formula & space group & method & volume [A^3/atom] \\
\hline
Li$_2$CrF$_4$ & P4/mcc, no. 124 & r2SCAN+U & 14.2 \\
CsLiCd$_5$O$_6$ & Cm, no. 8 & r²SCAN & 17.1 \\